Simulation summary

Compound	Symmetry	System	Method	Result
Tl4Ba3O9	R3	-	r²SCAN	mean Bader basin volume (Tl) 16.3 Å³; mean Bader basin volume (Ba) 25.3 Å³; mean Bader basin volume (O) 14.5 Å³
barium zinc silicide Ba$_2$ZnSi$_3$	#69	-	r²SCAN	elastic constant (C11) 126 GPa; elastic constant (C12) 27.0 GPa; elastic constant (C13) 28.6 GPa; elastic constant (C22) 97.6 GPa; elastic constant (C23) 26.2 GPa; elastic constant (C33) 128 GPa
MnRuSi	Pnma	99Ru Mössbauer spectrum	r²SCAN	isomer shift against Ru metal (Ru) -0.21 mm/s; quadrupole coupling (Ru) 0.22 mm/s; field gradient Vzz (Ru) 2.88 ×10²¹ V/m²; field gradient's asymmetry (Ru) 0.71
CuLaGeF	#129	-	r²SCAN	absorption of a small sphere in water (400 to 700 nm) 14 μm²/μm³; absorption of a small sphere in water (700 to 1350 nm) 8.3 μm²/μm³